Y2FeSi (Amm2, no. 38)
functional: DFT-r2SCAN
ε_2^inter(0.5 eV): 39
ε_2^inter(0.75 eV): 47
ε_2^inter(1 eV): 46
ε_2^inter(1.25 eV): 27
ε_2^inter(1.5 eV): 21
ε_2^inter(2 eV): 16

La5Cu2Bi (I4/mcm)
functional: DFT-r2SCAN
Bader partial charge averaged over La sites: 0.95 e
Bader partial charge averaged over Cu sites: -1.51 e
Bader partial charge averaged over Bi sites: -1.75 e

simple cubic Sn
functional: DFT-r2SCAN
formation energy: 0.1 eV atom⁻¹
lab value: Sn (grey, Fd-3m): formation enthalpy = -2.19 kJ/mol (298 K)

NaCaOF (P4/mmm, no. 123)
functional: r²SCAN shifted to the HSE06 gap
n(E ⊥ c) at 589 nm: 1.66
c-axis refractive index at 589 nm: 1.57

CaSn(H2PO2)6 (R-3, no. 148)
functional: r²SCAN+rVV10 shifted to the HSE06 gap
long-wavelength limit of the optical refractive index n_∞: 1.61
electronic contribution to the dielectric constant: 2.59
refractive index at 589 nm: 1.63
zero-frequency electronic birefringence Δn(0): 0.034
Δn at 589 nm: 0.035
V_d: 57

BaSnS3 (Pnma, no. 62)
functional: r²SCAN+rVV10
Bader partial charge averaged over Ba sites: 1.48 e
Bader partial charge averaged over Sn sites: 1.68 e
Bader partial charge averaged over S sites: -1.05 e

Pb2ZrTiO6 (Cm, no. 8)
functional: DFT-r2SCAN
electron m* (∥ c): 1.2 mₑ
m_e*[010]: 2.1 mₑ
electron mass parallel to the a-axis: 2.4 mₑ

LiSrP3O9 (P-1, no. 2)
functional: DFT-r2SCAN
energy above the convex hull: 0.0 meV/atom
cohesion energy: 5.43 eV atom⁻¹
crystallographic density D_x: 3.14 g/cm3

Sr2AuZn4Ga3 (P-4m2, no. 115)
functional: DFT-r2SCAN
remark: metallic, and in good metals electrons carry most of the heat
B/G ratio: 2.41
compressional wave velocity: 3.74 km/s
shear wave velocity: 1.93 km/s
average sound velocity: 2.17 km/s
Debye temp.: 236 K
amorphous limit of the lattice thermal conductivity: 0.57 W/m·K

Ba2MgAg6In (C2/m, no. 12)
functional: DFT-r2SCAN
density of states at the Fermi energy: 0.46 per eV per atom

CsTl2AsO4 (Imm2, no. 44)
functional: DFT-r2SCAN
energy spacing of the two uppermost valence bands: 0.28 eV

Mo3RuBe8 (P3m1, no. 156)
functional: DFT-r2SCAN
4d-projected electron count per Mo site in the occupied bands: 5.1
occupied Mo 4d band centre relative to E_F: -2.70 eV
4d-projected electron count per Ru site in the occupied bands: 7.1
occupied Ru 4d band centre relative to E_F: -3.27 eV

LaBiZnFeO6 (Pc, no. 7)
functional: r²SCAN+U
formation energy: -2.0 eV atom⁻¹

Ba6Sc2W3O18 (R-3m, no. 166)
functional: DFT-HSE06
calculated E_gap: 4.1 eV

Rh2PdSn4 (C2/m)
functional: DFT-r2SCAN
G: 42.1 GPa
elastic modulus (E): 111 GPa
negative ratio of transverse to axial strain: 0.32
crystallographic density D_x: 9.17 g/cm3
B: 97.4 GPa
elastic anisotropy (universal index): 1.1

Ta2Nb5Al (I4/mmm, no. 139)
functional: DFT-r2SCAN
principal EFG component V_zz at the Ta site: 6.01 ×10²¹ V/m²
η of the EFG at Ta: 0.00
absolute value of the nuclear quadrupole coupling constant of tantalum: 460 MHz
position of the highest-frequency peak in the tantalum NQR spectrum: 98.7 MHz
principal EFG component V_zz at the Al site: 0.25 ×10²¹ V/m²
η of the EFG at Al: 0.00

NaLi4F6 (Cmcm, no. 63)
functional: DFT-r2SCAN
magnetization M: 0.1 μB per atom

Zr2TiPt9 (P4/mmm)
functional: DFT-r2SCAN
density of states at the Fermi energy including spin-orbit interaction: 0.15 per eV per atom
cohesive energy E_c including the spin-orbit interaction: 6.19 eV atom⁻¹

Zr3Ni3Zn (Cmcm, no. 63)
functional: DFT-r2SCAN
ε_2^inter(3 eV): 14
ε_2^inter(5 eV): 7.2

Cs2NaTiF6 (C2/m, no. 12)
functional: r²SCAN+U shifted to the HSE06 gap
optical absorption edge at 1 μm⁻¹ (direct transitions only): 7.95 eV
calculated offset of the absorption onset above the band gap: 4.69 eV
optical absorption edge at 10 μm⁻¹ (direct transitions only): 8.09 eV
589 nm absorption coefficient due to k-conserving transitions: 0.00 per μm
theoretical maximum power conversion efficiency of a 0.5 μm thick solar cell from direct absorption: 0.2 %

Hf2ON2 (P1, no. 1)
functional: DFT-r2SCAN
stiffness matrix element C11: 373 GPa
stiffness matrix element C12: 148 GPa
stiffness matrix element C13: 153 GPa
stiffness matrix element C22: 374 GPa
stiffness matrix element C23: 156 GPa
stiffness matrix element C33: 366 GPa

TlC3H2Se (P-1, no. 2)
functional: DFT-r2SCAN
Bader partial charge averaged over Tl sites: 0.57 e
Bader partial charge averaged over C sites: -0.11 e
Bader partial charge averaged over H sites: 0.05 e
Bader partial charge averaged over Se sites: -0.35 e

AgCdSb (F-43m, no. 216)
functional: r²SCAN+rVV10
density of states at the Fermi energy including spin-orbit interaction: 0.29 per eV per atom

Ba3Pd4Bi4 (Pmmm, no. 47)
functional: r²SCAN+rVV10
ε_1 at 633 nm: 3.9
imaginary part of the dielectric function at 633 nm: 10

Au4InSb3 (Cmmm)
functional: DFT-r2SCAN
remark: metallic, and in good metals electrons carry most of the heat
B/G ratio: 4.42
compressional wave velocity: 3.16 km/s
shear wave velocity: 1.32 km/s
average sound velocity: 1.49 km/s
Debye temp.: 156 K
amorphous limit of the lattice thermal conductivity: 0.40 W/m·K

NiCuGe (P4/nmm, no. 129)
functional: DFT-r2SCAN
remark: elastically unstable
stiffness matrix element C11: 182 GPa
stiffness matrix element C12: 113 GPa
stiffness matrix element C13: 113 GPa
stiffness matrix element C33: 266 GPa
stiffness matrix element C44: -9.6 GPa
stiffness matrix element C66: 49.8 GPa

Rb2SnTeSe2 (P-1, no. 2)
functional: r²SCAN+rVV10
4p-projected electron count per Rb site in the occupied bands: 6.0
band center ε_4p − E_VBM of occupied Rb states: -10.55 eV
5s-projected electron count per Sn site in the occupied bands: 1.3
band center ε_5s − E_VBM of occupied Sn states: -7.64 eV
5p-projected electron count per Sn site in the occupied bands: 2.1
5s-projected electron count per Te site in the occupied bands: 1.8

SrCu2GaAl2 (Cmcm)
functional: DFT-r2SCAN
remark: metallic, and in good metals electrons carry most of the heat
B/G ratio: 1.43
compressional wave velocity: 5.38 km/s
shear wave velocity: 3.24 km/s
average sound velocity: 3.58 km/s
Debye temp.: 406 K
amorphous limit of the lattice thermal conductivity: 0.96 W/m·K

SrMg2AuGe (I4mm, no. 107)
functional: DFT-r2SCAN
density of states at the Fermi energy including spin-orbit interaction: 0.36 per eV per atom

RbKPuF6 (P-31c)
functional: DFT-r2SCAN
energy above the convex hull: 80 meV/atom
cohesion energy: 4.63 eV atom⁻¹
crystallographic density D_x: 4.09 g/cm3
heat of formation with spin-orbit effects included: -3.519 eV atom⁻¹

CaRh3Sn2 (P6/mmm)
functional: DFT-r2SCAN
absorption cross section per unit volume of a small sphere in water from 400 to 700 nm: 25 μm²/μm³
absorption cross section per unit volume of a small sphere in water from 700 to 1350 nm: 3.9 μm²/μm³

MgMn3(P2O7)2 (P21/c, no. 14)
functional: r²SCAN+U
mean atomic volume: 11 Å³ per atom